| formula | symmetry | system | expt. | theory | result |
|---|---|---|---|---|---|
| trigonal InN2Sc | P3m1 | - | - | DFT-PBEsol | calculated smallest direct gap 1.471 eV |
| hexagonal CSi | P-6m2 | - | CSi (α, P63mc): electron mass = 0.6 m_e (averaged effective mass) | DFT-PBEsol | electron effective mass 0.38 m_e |
| trigonal Al3AsSb2 | P3m1 | uniaxial strain ε = +3% along [0001] | - | LAK | electron effective mass 0.12 m_e |
| trigonal GaInN2 | P3m1 | - | - | revPBE | volume 14 Å³/atom |